Task: estimate the PBEsol on HSE06 geometries result for the In_Ga–Mn_Ga center in wurtzite gallium nitride [P63mc] (charge +1, spin 3/2, about C1 symmetry, nucleus: Ga with 4 N at 1.93 to 1.99 Å, 3.21 Å from the atom with the most spin).
Answer: e²qQ/h for ⁶⁹Ga 12.1 MHz and ∫(ρ↑ − ρ↓) dV over the atom's Voronoi cell 0.017 electrons

Q: What does DD-PBE0 on HSE06 geometries give for the Ti_Ga–Zn_Ga center in monoclinic gallium oxide (charge +1, spin 1/2, on the Ga site with 4 O at a mean 1.84 Å and the Ga site with 6 O at a mean 2.00 Å, about C1 symmetry, nucleus: Ga with 4 O at 1.83 to 1.87 Å, 3.29 Å from the atom with the most spin)?
A: The e²qQ/h for ⁶⁹Ga is 19.4 MHz and the ∫(ρ↑ − ρ↓) dV over the atom's Voronoi cell is -0.002 electrons.